Calculated properties

We ran r²SCAN on Na2ClF in P4/mmm (remark: doubtful: it includes the strain energy of another functional's geometry) and found that its ΔE_mix vs. Fm-3m NaF and Fm-3m NaCl is 144.6 meV per atom.